First-principles data

We ran HSE06 on r2SCAN geometries on an In atom (bonded to 5 O; to 6 O without the defect; 2.52 Å from the defect) at an O vacancy (charge +2; the missing O was bonded to 2 In, 1 Ga and 1 Zn; nearest metals Zn at 2.2 Å, In at 2.5 Å, In at 2.6 Å, Ga at 3.0 Å and Ga at 3.3 Å) in InGaZnO₄ (amorphous, low density, 5.53 g/cm³) (remark: such values missed their lab check, which had only other elements; a learned potential made the glass; includes a lasting rearrangement of the glass) and found that its C_Q (e²qQ/h) of ¹¹⁵In is 197 MHz.